First-principles data

monoclinic Cs3Rb2UO6 in C2/m, monoclinic
functional: r²SCAN
site-projected magnetic moment of U: 0.05 μB

monoclinic Rb2KUCl8 in P2/m, monoclinic
functional: r2SCAN+U
site-projected magnetic moment of U: 1.12 μB

cubic FeCoRuGa in F-43m, cubic
functional: r²SCAN
site-projected magnetic moment of Fe: 3.06 μB
site-projected magnetic moment of Co: 1.58 μB
site-projected magnetic moment of Ru: 0.48 μB
site-projected magnetic moment of Ga: -0.04 μB

triclinic CsCeSn2Br8 in P-1, triclinic
functional: r2SCAN+U
site-projected magnetic moment of Ce: 1.01 μB